Compound & Case & Functional & Remark & In 1s BE shift (initial state only) vs. mean In BE of the defect-free film [eV] & Change in the atom's initial-state In 1s binding energy on introducing the defect [eV] \\
\hline
a-In-Zn-O (cation ratio In:Zn = 5:1) & In atom (neighbours O at 2.07, 2.13, 2.18 and 2.19 Å; H at 1.85 Å; nearest metal In at 3.15 Å; 1.85 Å from the defect) at an O vacancy holding two H (charge 0; as two H on metals; the missing O was bonded to 3 In; nearest metals In at 2.0 Å, In at 2.1 Å, In at 2.2 Å, In at 3.3 Å and Zn at 3.3 Å) & r2SCAN & not checked against measurements; a learned potential made the glass; with the core hole its sign may differ & 0.63 & 0.48 \\
am-InGaZnO4 & In atom (bonded to 6 O; to 5 O without the defect; 2.73 Å from the defect) at interstitial H (charge +1; as a hydroxyl; nearest metals Ga at 2.6 Å, In at 2.7 Å, In at 2.7 Å, Ga at 3.0 Å and Zn at 3.4 Å) & r2SCAN & not checked against measurements; a learned potential made the glass; includes a lasting rearrangement of the glass; without the cell's charged background, about 0.2 eV higher per unit of positive charge; with the core hole its sign may differ & 0.26 & 0.09 \\
a-In-Ga-O (cation ratio In:Ga = 1:2) & In atom (bonded to 5 O; to 6 O without the defect; 3.99 Å from the defect) at interstitial H (charge -1; as H on metal; nearest metals Ga at 1.6 Å, In at 1.9 Å, Ga at 2.9 Å, Ga at 3.3 Å and In at 3.6 Å) & r2SCAN & not checked against measurements; a learned potential made the glass; usually not the lowest form at this charge; without the cell's charged background, about 0.2 eV higher per unit of positive charge; with the core hole its sign may differ & -0.23 & -0.24 \\